{"compound": "tetragonal ordered Ta₀.₅Nb₀.₅Ru", "space_group": "I4/mmm, no. 139", "system": "under 10 GPa pressure", "method": "LAK", "average DOS within approximately ±0.2 eV of the Fermi level [states/eV per atom]": 0.978, "average Fermi velocity [10⁵ m/s]": 4.306}